Relaxed structures from a DFT study of these cases:
- C on O's site with added H near the interface of amorphous HfO2 on amorphous InGaZn4O7
- C on O's site near the interface of amorphous HfO2 on amorphous InGaZn4O7

They can include metastable forms and reference structures, such as a clean host or a free molecule. Learned potentials proposed many of the starting structures, and made any amorphous part.

A periodic cell (CGa11Hf40In11O156Zn44, charge -1, net moment 1 μB), relaxed in r2SCAN:
263
Lattice="11 0 0 0 11 0 0 0 26.5684" pbc="T T T"
O 4.388 8.576 0.15
O 10.948 7.082 0.552
O 2.947 6.44 0.682
In 1.481 2.473 0.855
O 6.772 8.934 0.934
O 9.722 9.463 0.876
Zn 7.352 7.074 1.125
Zn 0.162 10.749 1.066
O 6.189 5.514 1.321
Zn 5.913 1.753 1.432
O 1.274 4.436 1.481
Zn 2.877 8.331 1.493
O 1.876 9.931 1.472
O 5.176 10.943 1.526
In 7.997 10.474 1.601
O 10.87 1.537 2.029
Zn 4.449 5.994 1.989
Zn 3.335 0.026 2.165
Zn 10.179 7.901 2.187
O 7.82 1.411 2.312
O 2.647 1.829 2.477
Zn 5.547 9.109 2.545
O 5.407 3.211 2.559
O 8.916 4.096 2.673
Zn 6.935 4.326 2.711
Ga 9.316 2.333 2.791
O 8.44 7.233 2.776
O 4.247 7.767 2.898
Zn 1.491 5.153 3.217
O 3.471 5.381 3.604
O 0.141 6.505 3.637
O 7.056 9.94 3.593
Zn 1.004 1.814 3.716
In 3.766 3.187 3.752
O 10.275 9.171 3.913
O 4.01 10.563 4.015
In 9.06 5.693 4.115
Zn 5.805 0.227 4.409
O 1.742 3.497 4.43
O 9.99 1.865 4.526
Zn 8.234 8.71 4.497
O 7.114 4.855 4.621
O 2.211 8.348 4.564
Ga 3.611 6.987 4.659
Ga 0.426 7.951 4.761
Zn 10.163 10.93 4.758
O 5.066 2.054 5.038
O 1.289 0.284 5.092
Ga 2.759 10.018 5.18
Zn 6.433 3.336 5.536
O 8.314 7.186 5.651
O 5.082 7.364 5.707
O 10.093 4.952 5.842
Zn 1.097 4.688 5.899
Zn 9.6 3.064 6.135
Zn 6.556 6.118 6.095
O 8.9 10.349 6.117
O 2.442 6.082 6.208
O 6.017 10.845 6.399
Ga 1.212 1.371 6.629
O 0.13 7.935 6.574
O 7.82 2.384 6.715
Zn 4.706 1.33 6.791
Zn 5.339 8.968 6.771
Ga 7.708 0.489 6.946
O 0.525 3.03 6.93
O 5.361 4.468 6.858
O 3.3 9.478 6.895
In 9.506 6.571 7.302
O 2.874 1.109 7.373
Zn 10.256 9.575 7.396
Zn 3.777 5.357 7.526
Zn 2.002 7.677 7.57
O 0.05 0.38 7.667
O 7.681 5.529 7.904
O 6.314 8.402 8.357
In 6.493 3.724 8.532
Ga 2.683 10.48 8.475
O 5.207 2.018 8.554
Zn 0.74 3.957 8.716
O 10.765 5.634 8.712
O 7.677 0.302 8.773
O 3.44 6.926 8.778
O 9.395 8.415 8.755
O 1.398 9.173 8.801
O 2.682 4.17 8.949
Zn 3.341 2.375 9.271
Ga 0.239 1.002 9.404
In 6.822 6.585 9.494
Zn 5.737 0.518 9.631
Zn 4.575 8.32 9.582
O 4.176 10.252 9.642
O 2.045 0.829 9.808
O 10.726 2.689 9.777
O 5.404 5.097 9.786
In 7.732 9.413 9.829
In 10.93 9.021 10.319
O 10.096 10.968 10.347
Ga 10.305 5.974 10.435
Zn 8.224 1.42 10.454
O 7.305 3.167 10.479
In 3.471 5.524 10.503
O 8.46 6.199 10.831
O 6.237 8.111 10.847
O 6.882 0.06 11.149
O 0.483 7.199 11.111
O 4.015 2.113 11.165
O 8.991 8.975 11.521
In 3.302 0.033 11.57
Zn 8.373 4.365 11.619
O 3.754 7.355 11.577
Zn 10.734 2.719 11.727
O 10.4 4.629 11.711
Zn 5.68 2.998 11.909
O 1.535 9.891 11.943
O 2.281 4.791 12.11
Zn 2.047 8.03 12.113
Zn 9.503 10.737 12.249
O 9.121 1.676 12.26
Zn 2.624 2.841 12.315
Zn 8.338 7.458 12.504
Ga 5.242 8.034 12.467
O 4.73 9.803 12.627
O 5.046 4.696 12.753
O 0.972 1.942 12.955
Zn 0.538 5.55 13.046
Zn 6.349 10.882 13.033
O 6.587 7.171 13.4
C 6.325 1.858 13.5
O 3.411 0.808 13.624
O 8.224 4.221 13.571
O 1.458 7.185 13.745
Zn 1.135 10.942 13.715
Ga 8.193 2.326 13.797
Zn 3.462 5.092 13.753
Zn 6.477 5.175 13.861
O 9.59 6.735 13.857
O 10.231 10.045 13.891
O 2.934 3.221 14.315
Zn 10.791 8.199 14.288
O 7.125 9.635 14.334
Zn 4.045 10.146 14.6
O 10.938 4.344 14.656
O 4.471 8.155 14.746
Hf 4.584 2.049 14.809
Hf 1.087 2.725 14.956
O 2.126 9.705 14.961
O 9.273 1.585 15.138
Hf 9.256 5.311 15.299
Hf 8.737 10.368 15.346
O 2.999 5.728 15.516
Hf 2.542 7.695 15.467
Hf 6.493 7.861 15.5
O 0.94 0.896 15.617
O 7.214 5.911 15.566
O 5.025 3.702 16.011
O 4.693 0.548 16.105
O 8.456 8.356 16.088
O 8.197 3.813 16.246
O 0.599 7.917 16.152
O 7.528 0.475 16.557
O 10.217 10.016 16.624
O 1.862 3.269 16.785
Hf 1.276 10.275 16.872
O 5.328 6.499 17.027
O 5.871 9.047 17.042
O 9.773 6.036 17.133
Hf 8.739 2.096 17.176
Hf 3.373 4.608 17.177
O 2.866 8.735 17.249
Hf 6.575 4.696 17.339
Hf 10.041 8.039 17.434
Hf 5.863 0.003 17.714
O 10.263 3.517 18.04
O 1.932 0.678 18.092
Hf 4.455 7.874 18.209
O 10.123 1.036 18.297
O 7.232 2.797 18.306
O 2.978 6.201 18.39
Hf 0.897 2.286 18.508
O 4.893 4.202 18.509
O 0.281 9.38 18.649
O 7.649 5.747 18.727
O 8.721 8.628 18.923
O 7.471 0.194 19.047
O 4.733 9.821 19.01
O 5.086 1.438 19.226
O 2.312 3.77 19.209
Hf 9.537 5.082 19.17
O 0.306 6.83 19.365
Hf 9.364 10.573 19.559
O 5.621 7.372 19.855
Hf 4.182 3.186 20.104
Hf 1.829 5.635 20.122
Hf 7.198 1.938 20.296
Hf 7.643 7.667 20.318
O 8.638 3.587 20.354
Hf 1.044 8.72 20.366
O 0.619 1.962 20.514
O 2.38 10.269 20.567
Hf 4.341 10.924 20.582
O 10.923 4.636 20.733
O 2.73 7.534 20.684
O 8.973 1.08 20.845
O 8.959 6.363 20.929
O 5.897 3.364 21.113
O 10.868 10.301 21.058
O 3.318 1.629 21.195
O 3.567 4.944 21.211
O 8.347 9.473 21.3
O 6.151 0.482 21.449
Hf 9.994 2.705 21.567
Hf 4.679 7.341 21.692
Hf 1.565 0.674 21.841
O 4.69 9.405 21.928
O 10.943 7.943 22.065
O 6.695 7.954 22.181
O 1.391 5.883 22.332
Hf 10.206 5.859 22.47
O 7.869 2.505 22.677
O 5.746 5.84 22.65
Hf 6.585 10.009 22.738
O 10.828 1.115 22.948
Hf 9.878 9.829 22.854
O 1.731 3.21 22.966
Hf 6.541 4.023 22.976
O 1.619 9.685 23.017
O 10.296 3.904 23.201
Hf 2.953 4.634 23.164
O 8.275 5.453 23.443
O 3.563 7.218 23.384
Hf 1.537 7.671 23.455
O 4.625 3.434 23.633
O 8.28 10.854 23.569
O 2.354 0.948 23.79
O 8.828 8.23 23.79
Hf 7.099 7.037 24.111
O 5.728 0.551 24.239
Hf 0.537 2.426 24.493
O 10.956 6.689 24.476
O 6.057 8.851 24.525
Hf 7.755 1.471 24.671
O 10.768 9.644 24.75
Hf 4.062 1.837 24.858
Zn 9.139 4.106 24.898
O 2.458 5.62 24.887
O 7.182 3.545 24.979
Hf 1.835 10.388 25.017
O 9.543 2.058 25.117
O 5.589 6.074 25.266
O 2.141 8.366 25.282
Hf 3.897 7.116 25.499
O 2.4 2.867 25.591
Hf 9.847 8.063 25.648
O 10.984 4.071 25.735
O 3.663 10.982 25.769
O 8.183 6.965 25.918
O 0.814 0.845 26.057
Hf 5.559 10.139 26.086
O 7.291 0.348 26.327
Zn 5.91 4.361 26.284
O 5.118 2.556 26.373
Hf 1.086 5.605 26.42

A periodic cell (CGa11Hf40In11O156Zn44, charge +2, net moment 2 μB), relaxed in r2SCAN:
263
Lattice="11 0 0 0 11 0 0 0 26.5684" pbc="T T T"
O 4.412 8.599 0.095
O 2.963 6.454 0.641
O 10.95 7.118 0.563
In 1.487 2.538 0.844
O 6.767 8.96 0.928
O 9.715 9.492 0.908
Zn 7.336 7.103 1.123
Zn 0.121 10.814 1.054
O 1.901 9.996 1.225
O 6.172 5.544 1.312
Zn 2.874 8.37 1.41
Zn 5.887 1.794 1.461
O 1.284 4.489 1.476
O 5.184 10.972 1.512
In 7.976 10.504 1.603
O 10.854 1.581 2.023
Zn 4.418 5.994 1.974
Zn 3.323 0.057 2.1
Zn 10.152 7.912 2.199
O 7.79 1.445 2.288
O 2.62 1.845 2.466
Zn 5.524 9.137 2.517
O 5.373 3.252 2.587
O 8.887 4.124 2.673
Zn 6.912 4.361 2.702
Ga 9.287 2.36 2.769
O 8.407 7.247 2.798
O 4.206 7.801 2.848
Zn 1.452 5.173 3.231
O 3.435 5.413 3.606
O 7.028 9.952 3.594
Zn 0.971 1.827 3.714
In 3.716 3.202 3.749
O 0.092 6.503 3.664
O 10.241 9.169 3.932
O 3.954 10.569 3.974
In 9.032 5.693 4.13
Zn 5.75 0.208 4.405
O 1.699 3.511 4.437
Zn 8.18 8.664 4.45
O 9.931 1.869 4.512
O 7.08 4.863 4.631
Ga 3.593 7.045 4.586
O 2.167 8.354 4.558
Zn 10.101 10.938 4.722
Ga 0.386 7.947 4.787
O 5.01 2.044 5.044
O 1.256 0.296 5.09
Ga 2.721 10.027 5.162
Zn 6.348 3.348 5.478
O 8.255 7.185 5.685
O 5.023 7.375 5.697
Zn 1.027 4.666 5.916
O 10.03 4.939 5.874
Zn 9.539 3.044 6.105
Zn 6.503 6.139 6.078
O 8.865 10.403 6.123
O 2.345 6.079 6.238
O 5.966 10.821 6.408
Ga 1.174 1.331 6.647
O 0.078 7.932 6.597
Zn 4.661 1.304 6.789
O 7.746 2.401 6.762
Zn 5.306 8.948 6.798
O 0.438 2.97 6.936
O 5.352 4.494 6.891
O 3.253 9.488 6.888
Ga 7.643 0.483 6.958
In 9.455 6.55 7.326
Zn 10.154 9.552 7.348
O 2.842 1.128 7.422
Zn 3.708 5.315 7.424
Zn 1.98 7.651 7.555
O 0.119 0.252 7.723
O 7.635 5.503 7.997
In 6.6 3.636 8.417
O 6.279 8.316 8.393
O 5.222 2.023 8.532
Ga 2.653 10.442 8.483
Zn 0.617 3.885 8.71
O 10.694 5.587 8.744
O 7.647 0.244 8.783
O 3.506 6.865 8.757
O 9.362 8.396 8.759
O 2.576 4.143 8.906
O 1.483 9.053 8.911
Zn 3.291 2.354 9.192
Ga 0.234 0.92 9.44
Zn 5.741 0.533 9.632
In 6.729 6.465 9.601
Zn 4.567 8.3 9.588
O 4.196 10.235 9.626
O 2.029 0.767 9.844
O 10.642 2.588 9.811
In 7.672 9.339 9.818
O 5.363 4.897 10.105
In 10.88 8.95 10.277
Zn 8.308 1.345 10.447
O 7.379 3.09 10.433
In 3.298 5.517 10.403
O 10.064 10.924 10.41
Ga 10.269 5.926 10.473
O 8.427 6.104 10.89
O 6.193 8.037 10.91
O 4.014 2.119 11.046
O 0.466 7.15 11.127
O 6.895 0.077 11.175
Zn 5.551 3.313 11.342
O 8.928 8.898 11.526
In 3.344 10.988 11.522
Zn 8.433 4.254 11.623
O 3.693 7.24 11.623
O 10.463 4.546 11.715
Zn 10.78 2.616 11.752
O 1.559 9.888 11.986
Zn 2.013 8.021 12.121
O 2.441 4.662 12.169
Zn 9.428 10.627 12.284
O 9.122 1.593 12.42
Zn 2.701 2.659 12.408
Zn 8.236 7.385 12.523
Ga 5.153 7.929 12.538
O 4.732 9.734 12.628
O 0.992 1.852 13.017
Zn 0.62 5.432 13.044
Zn 6.456 10.64 12.965
O 5.205 3.744 13.279
O 3.836 0.956 13.439
O 6.46 6.902 13.387
O 8.197 4.1 13.556
O 1.473 7.093 13.744
Zn 1.083 10.833 13.715
Zn 3.431 4.929 13.82
O 9.492 6.689 13.872
O 10.193 9.906 13.942
Ga 8.555 2.359 14.03
Zn 6.464 5.004 13.967
O 7.202 9.398 14.25
Zn 10.801 8.026 14.299
O 2.82 3.121 14.475
O 10.916 4.342 14.609
Zn 4.068 10.235 14.561
C 6.966 1.207 14.684
O 4.516 8.121 14.691
Hf 4.628 2.265 14.788
O 2.223 9.66 14.877
Hf 0.908 2.619 15.061
Hf 9.252 5.283 15.329
O 9.718 1.827 15.387
Hf 2.594 7.685 15.428
Hf 8.807 10.073 15.393
O 3.08 5.713 15.522
Hf 6.46 7.775 15.513
O 1.099 0.745 15.584
O 7.211 5.848 15.603
O 7.323 0.691 15.847
O 4.667 0.661 16.069
O 5.001 3.764 16.131
O 0.652 7.905 16.145
O 8.504 8.236 16.116
O 8.179 3.749 16.25
O 10.248 9.95 16.709
O 1.732 3.289 16.825
Hf 1.367 10.255 16.919
O 5.378 6.604 17.03
O 5.93 9.149 16.962
O 9.808 5.956 17.128
Hf 3.321 4.612 17.232
O 2.927 8.775 17.19
Hf 8.856 2.151 17.375
Hf 6.603 4.741 17.41
Hf 10.199 7.92 17.548
Hf 5.79 0.071 17.651
O 2.071 0.674 18.11
O 10.361 0.978 18.239
O 10.214 3.463 18.192
Hf 4.468 7.913 18.214
O 7.74 0.392 18.368
O 7.305 2.984 18.402
O 2.983 6.27 18.369
Hf 0.978 2.252 18.548
O 4.893 4.312 18.552
O 7.675 5.878 18.749
O 0.416 9.33 18.698
O 8.781 8.668 18.875
O 4.734 9.927 18.939
O 5.196 1.515 19.206
O 2.339 3.842 19.192
Hf 9.551 5.148 19.236
O 0.21 6.741 19.22
Hf 9.444 10.579 19.485
O 5.627 7.47 19.844
Hf 4.191 3.289 20.138
Hf 1.803 5.684 20.137
Hf 7.192 2.107 20.333
Hf 7.677 7.719 20.284
O 0.667 2.024 20.539
O 8.619 3.745 20.487
Hf 1.141 8.867 20.482
Hf 4.399 0.011 20.567
O 8.976 1.198 20.608
O 2.436 10.377 20.637
O 2.738 7.573 20.674
O 10.953 4.675 20.761
O 8.994 6.445 20.952
O 10.874 10.401 21.041
O 5.898 3.47 21.14
O 3.396 1.701 21.202
O 3.538 4.967 21.23
O 8.366 9.564 21.2
O 6.27 0.493 21.312
Hf 10.017 2.759 21.567
Hf 4.72 7.407 21.707
Hf 1.611 0.793 21.913
O 4.746 9.486 21.884
O 10.984 7.974 22.044
O 6.747 8.012 22.154
O 1.406 5.908 22.337
Hf 10.195 5.91 22.519
O 7.846 2.519 22.628
O 5.777 5.907 22.625
Hf 6.654 10.055 22.688
O 10.814 1.16 22.938
O 1.71 3.141 22.901
Hf 9.966 9.869 22.881
Hf 6.568 4.095 23.009
O 1.542 9.721 23.025
O 10.299 3.942 23.21
Hf 2.9 4.594 23.17
O 3.599 7.344 23.383
O 8.286 5.49 23.467
Hf 1.562 7.689 23.477
O 8.335 10.898 23.519
O 4.628 3.494 23.631
O 2.372 0.949 23.839
O 8.886 8.265 23.76
Hf 7.133 7.106 24.107
O 5.76 0.614 24.172
Hf 0.517 2.448 24.516
O 10.96 6.728 24.482
O 6.117 8.916 24.484
Hf 7.76 1.484 24.652
O 2.444 5.684 24.828
O 10.764 9.726 24.807
Hf 4.09 1.88 24.86
Zn 9.15 4.133 24.93
O 7.201 3.561 24.972
O 9.545 2.091 25.118
Hf 1.858 10.412 25.112
O 5.626 6.099 25.234
O 2.131 8.38 25.3
O 2.414 2.943 25.548
Hf 3.927 7.126 25.471
O 10.997 4.108 25.739
Hf 9.861 8.117 25.671
O 3.715 0.032 25.766
O 8.188 7.04 25.918
O 0.822 0.922 26.066
Hf 5.59 10.165 26.061
O 7.321 0.345 26.286
Zn 5.927 4.391 26.278
O 5.137 2.589 26.38
Hf 1.097 5.656 26.411

A periodic cell (CGa11Hf40In11O156Zn44, charge +4), relaxed in r2SCAN:
263
Lattice="11 0 0 0 11 0 0 0 26.5684" pbc="T T T"
O 4.418 8.658 0.053
O 2.976 6.508 0.614
O 10.98 7.201 0.555
In 1.421 2.632 0.871
O 6.782 9.001 0.904
O 9.72 9.553 0.872
Zn 7.344 7.14 1.114
O 1.919 10.069 1.086
Zn 0.061 10.9 1.135
O 6.172 5.592 1.315
Zn 2.904 8.413 1.361
O 5.217 0.018 1.526
Zn 5.871 1.859 1.474
O 1.284 4.58 1.489
In 7.97 10.546 1.612
Zn 4.381 5.959 1.937
Zn 3.349 0.142 2.069
O 10.804 1.643 2.063
Zn 10.13 7.912 2.193
O 7.74 1.482 2.302
O 2.573 1.88 2.465
O 5.276 3.337 2.543
Zn 5.552 9.173 2.486
O 8.822 4.152 2.7
Zn 6.849 4.396 2.731
Ga 9.226 2.396 2.818
O 8.384 7.28 2.808
O 4.239 7.834 2.772
Zn 1.422 5.204 3.275
O 3.402 5.468 3.627
O 7.027 9.972 3.591
Zn 0.935 1.858 3.729
O 0.032 6.482 3.685
In 3.67 3.233 3.771
O 10.263 9.162 3.9
O 3.923 10.545 3.911
In 8.964 5.711 4.153
Zn 5.712 0.221 4.364
O 9.877 1.857 4.537
O 1.66 3.531 4.463
Ga 3.68 7.143 4.459
O 2.162 8.309 4.546
Zn 8.161 8.677 4.476
O 7 4.862 4.663
Zn 10.091 10.924 4.687
Ga 0.369 7.92 4.788
O 1.228 0.287 5.047
O 4.967 2.038 5.023
Ga 2.691 10.018 5.109
Zn 6.298 3.337 5.517
O 8.185 7.178 5.707
O 4.994 7.364 5.701
O 9.921 4.898 5.893
Zn 0.899 4.605 5.965
Zn 9.447 3.012 6.128
Zn 6.443 6.106 6.138
O 8.832 10.36 6.062
O 5.932 10.812 6.37
O 2.165 5.936 6.495
Ga 1.125 1.299 6.617
O 10.997 7.879 6.579
Zn 4.61 1.279 6.769
O 7.668 2.369 6.771
Zn 5.303 8.955 6.752
O 3.283 9.527 6.808
Ga 7.615 0.454 6.894
O 0.336 2.895 6.964
O 5.273 4.432 6.954
In 9.367 6.492 7.342
Zn 10.074 9.488 7.304
O 2.79 1.128 7.393
Zn 3.613 5.188 7.495
O 0.155 0.119 7.684
Zn 1.787 7.438 7.667
O 7.533 5.462 8.054
O 6.275 8.249 8.378
Ga 2.579 10.375 8.351
In 6.508 3.571 8.485
O 5.15 1.932 8.57
O 7.669 0.156 8.7
Zn 0.57 3.793 8.741
O 10.659 5.515 8.726
O 9.356 8.321 8.745
O 3.502 6.745 8.92
O 1.514 8.927 8.894
O 2.522 4.01 9.041
Zn 3.263 2.234 9.231
Ga 0.159 0.826 9.388
Zn 4.541 8.275 9.431
Zn 5.752 0.4 9.547
O 4.142 10.172 9.517
In 6.595 6.384 9.676
O 1.96 0.67 9.776
O 10.537 2.47 9.795
In 7.667 9.226 9.779
O 5.334 4.727 10.228
Zn 8.311 1.233 10.312
In 10.896 8.845 10.258
O 7.333 2.948 10.441
O 10.054 10.783 10.381
In 3.295 5.389 10.504
Ga 10.244 5.834 10.454
O 8.381 6.072 10.865
O 5.929 7.99 10.922
O 6.903 10.857 11.046
O 0.46 7.036 11.115
O 3.95 1.86 11.203
In 3.188 10.813 11.334
Zn 8.366 4.21 11.504
O 8.906 8.756 11.505
Zn 5.535 3.091 11.55
O 10.367 4.429 11.679
Zn 10.704 2.501 11.756
O 1.515 9.681 11.923
O 2.236 4.565 12.203
O 3.7 6.852 12.158
Zn 1.99 7.827 12.153
Zn 9.314 10.48 12.24
O 9.053 1.429 12.324
Zn 2.603 2.677 12.294
Zn 8.351 7.249 12.541
Ga 5.103 8 12.646
O 4.527 9.889 12.733
O 0.999 1.659 12.901
Zn 6.329 10.747 12.862
Zn 0.448 5.332 13.088
O 6.115 1.738 13.202
O 5.031 4.097 13.323
Ga 7.907 2.248 13.483
O 8.057 4.078 13.455
O 6.597 7.14 13.48
Zn 3.477 5.305 13.576
Zn 1.009 10.715 13.639
O 9.614 6.452 13.833
O 1.429 6.995 13.802
Zn 6.466 5.182 13.903
O 10.199 9.756 13.893
O 3.083 2.446 14.254
Zn 10.772 7.897 14.336
O 7.121 9.881 14.411
O 10.894 4.007 14.606
O 4.52 8.107 14.679
Hf 4.954 2.39 14.824
Zn 4.112 10.097 14.771
O 2.173 9.714 14.887
Hf 1.212 2.525 14.966
C 7.881 1.624 15.331
Hf 9.277 5.072 15.36
Hf 8.894 9.97 15.381
O 0.701 0.768 15.546
O 3.079 5.67 15.455
Hf 2.569 7.647 15.457
O 7.268 5.739 15.63
Hf 6.495 7.739 15.592
O 4.642 0.586 15.858
O 8.923 1.085 15.891
O 6.798 1.649 15.975
O 8.495 8.13 16.002
O 5.095 3.812 16.175
O 0.662 7.895 16.151
O 8.38 3.641 16.493
O 1.92 3.26 16.715
O 10.198 9.84 16.847
O 5.907 9.175 16.931
Hf 1.295 10.268 16.914
O 5.435 6.632 17.038
O 9.869 5.88 17.064
O 2.948 8.81 17.141
Hf 3.407 4.661 17.213
Hf 6.684 4.761 17.515
Hf 5.77 0.133 17.596
Hf 10.263 7.82 17.594
O 2.193 0.682 17.917
Hf 8.87 2.143 17.855
O 7.728 0.29 18.23
O 10.536 0.921 18.199
Hf 4.487 7.982 18.217
O 2.994 6.332 18.286
O 10.358 3.452 18.415
Hf 1.117 2.242 18.486
O 4.956 4.415 18.58
O 7.323 3.101 18.696
O 0.503 9.276 18.732
O 7.756 5.944 18.768
O 8.812 8.61 18.831
O 4.781 9.964 18.914
O 5.115 1.565 19.123
O 2.424 3.889 19.108
O 0.2 6.663 19.153
Hf 9.613 5.179 19.305
Hf 9.519 10.498 19.394
O 5.663 7.514 19.837
Hf 4.236 3.328 20.133
Hf 1.878 5.747 20.084
O 9.082 1.416 20.231
Hf 7.713 7.755 20.291
Hf 4.462 0.09 20.526
O 0.903 2.039 20.48
O 2.492 10.57 20.477
Hf 7.269 2.251 20.645
O 2.818 7.634 20.571
Hf 1.27 9.01 20.574
O 8.739 3.886 20.711
O 0.099 4.713 20.773
O 9.062 6.508 20.965
O 10.855 10.482 20.964
O 8.419 9.64 21.119
O 5.883 3.643 21.184
O 3.511 4.988 21.212
O 6.337 0.549 21.288
O 3.548 1.758 21.335
Hf 10.292 2.836 21.467
Hf 4.751 7.514 21.706
O 4.765 9.573 21.87
Hf 1.742 0.828 21.971
O 10.966 8.04 22.042
O 6.79 8.109 22.149
O 1.436 6.021 22.345
Hf 10.235 5.943 22.534
O 5.799 6.02 22.622
O 7.706 2.541 22.669
O 1.677 9.716 22.681
Hf 6.651 10.129 22.72
O 10.857 1.224 22.839
Hf 9.98 9.938 22.803
O 1.754 3.13 22.906
Hf 6.54 4.223 23.084
Hf 2.88 4.662 23.15
O 10.354 3.957 23.185
O 3.587 7.404 23.357
O 8.32 5.556 23.491
Hf 1.541 7.82 23.478
O 8.36 10.986 23.47
O 4.625 3.61 23.686
O 8.887 8.39 23.779
O 2.291 0.904 23.972
Hf 7.181 7.191 24.114
O 5.767 0.626 24.166
Hf 0.528 2.439 24.519
O 10.961 6.773 24.486
O 6.107 8.959 24.475
Hf 7.751 1.542 24.662
O 10.953 9.709 24.657
O 2.474 5.713 24.837
Hf 4.077 1.968 24.878
Zn 9.196 4.173 24.914
O 7.257 3.625 25.002
O 9.564 2.107 25.062
O 5.671 6.137 25.212
O 2.173 8.442 25.294
Hf 3.96 7.162 25.428
Hf 1.924 10.466 25.427
O 2.417 2.958 25.586
O 0.026 4.127 25.742
Hf 9.894 8.206 25.652
O 3.778 0.156 25.86
O 8.231 7.122 25.919
Hf 5.625 10.218 26.058
O 0.76 0.987 26.154
O 7.358 0.377 26.277
Zn 5.974 4.443 26.295
O 5.195 2.629 26.352
Hf 1.105 5.716 26.397
